Simulation summary

Formula  Symmetry  Theory  Remark  Highest zone-center phonon frequency [cm-1]
PtPdCo4  R-3m  PET-OMat-S (machine-learned potential)  without LO-TO splitting  271